First-principles data

| crystal | system | theory | remark | charge transition level ε(0/-1) relative to the VBM at -2% biaxial strain in the (001) plane, most favorable defect orientation [eV] | ε(0/-1) − E_VBM for the lowest-energy orientation under [110] uniaxial stress at -1% strain [eV] |
|---|---|---|---|---|---|
| B3 AlAs | (Be_Al + V_As) complex, lowest-energy structure taken separately for each charge | HSE06 hybrid DFT | it may have changed its form; not checked against measurements | 1.561 | 1.618 |